{"compound": "m-ZrO2", "system": "In atom occupying a Zr lattice site, net charge -1 e", "method": "r²SCAN", "remark": "such values missed their lab check, which had only other elements", "Zr 3d EB(defective) − EB(pristine) in the initial-state picture for an atom 3.3 Å from the defect centre [eV]": -0.26, "Zr 3d binding energy shift from the defect-free crystal in the initial-state approximation, for one atom 3.4 Å from the defect centre (lower value of 2 site types at this distance) [eV]": -0.26, "initial-state chemical shift of the zirconium 3d binding energy, referenced to the perfect lattice, for the atom with the higher value of 2 distinct kinds lying 3.4 Å from the centre of the defect [eV]": -0.19, "Zr 3d binding energy shift from the defect-free crystal in the initial-state approximation, for one atom 3.5 Å from the defect centre (lower value of 2 site types at this distance) [eV]": -0.28, "average initial-state Zr 3d core-level shift (CLS, binding-energy scale) from pristine bulk for 2 atoms in the shell 3.5 Å from the defect center, higher in value of the shell's 2 environments [eV]": -0.19, "Zr 3d EB(defective) − EB(pristine) in the initial-state picture for an atom 3.6 Å from the defect centre [eV]": -0.23}
{"compound": "HfZrO4", "space_group": "Pc", "system": "Al atom occupying a Zr lattice site complexed with an Al atom occupying a Hf lattice site, ferroelectric orthorhombic phase with alternating (001) planes of Hf and Zr, q = -2", "method": "r²SCAN", "remark": "such values missed their lab check, which had only other elements", "Zr 3d EB(defective) − EB(pristine) in the initial-state picture for an atom 2.8 Å from the defect centre [eV]": -0.53, "Hf 4f EB(defective) − EB(pristine) in the initial-state picture for an atom 3.0 Å from the defect centre [eV]": -0.65, "Hf 4f EB(defective) − EB(pristine) in the initial-state picture for an atom 5.3 Å from the defect centre [eV]": -0.24}